Simulation summary

Formula & Space group & Theory & Energy relative to the Pbam phase [meV/atom] \\
\hline
tetragonal Ta$_2$O$_5$ & No. 139 & MACE-MPA-0 (machine-learned potential) & 48.60 \\
orthorhombic PbZrO$_3$ & No. 38 & r2SCAN meta-GGA & 7.80 \\
tetragonal Zn$_2$SiO$_4$ & No. 122 & r2SCAN meta-GGA & -158.6 \\